Calculated properties

* In2Al2PSb3 [Pm], silicon-for-antimony substitution (Si_{Sb}) (site 1 of 3), substituted fraction x = 1/12: GGA-PBEsol (remark: doubtful) substitution energy 0.59 eV
* YTlSSe (11-20) [P6_3mc], slab thickness = 8.0 Å: HSE mean distance to the nearest neighbour 2.760 Å, distance between the film's outermost nuclei 7.107 Å, shortest distance between two atoms 2.563 Å
* ordered ZnGa1.5Al1.5 (010) [Immm], slab thickness = 9.9 Å: optB88-vdW calculated band gap 0.00 eV
* IrCo5 [Cm], (010) surface, 6.4 Å film: GGA-PBEsol magnetic moment 1.60 μB per atom
* EuPt4In [F-43m], lanthanum-for-europium substitution (La_{Eu}), substituted fraction x = 1/4: SevenNet-l3i5 (machine-learned potential) substitution energy -0.82 eV
* Fe2Ir (110) [C2/m], slab thickness = 10.5 Å: LDA calculated band gap 0.00 eV
* Ti2Pd3 (100) [Cmcm], slab thickness = 21.1 Å: HSE density of states within about 0.2 eV of the Fermi level 0.657 states/eV per atom
* ZrRuSi [Cc]: optB88-vdW density of states within about 0.4 eV of the Fermi level 0.424 states/eV per atom
* SiGe [Imm2]: r²SCAN lattice constant a 7.842 Å, lattice constant b 7.845 Å, lattice constant c 11.09 Å
* ordered NbAs0.5P0.5 [C2]: rev-vdW-DF2 (remark: doubtful: it includes the strain energy of another functional's geometry) formation energy -0.86 eV per atom
* ordered Sb2Se0.5Te2.5 [P2/m], 2D sheet, 1-layer: r2SCAN+D3(BJ) mean distance to the nearest neighbour 2.992 Å, height between the outermost atoms 7.385 Å, lattice constant a 4.219 Å, lattice constant b 7.304 Å
* Na2TiO3, (001) surface slab, ~8 Å thick: HSEsol electron affinity 1.21 eV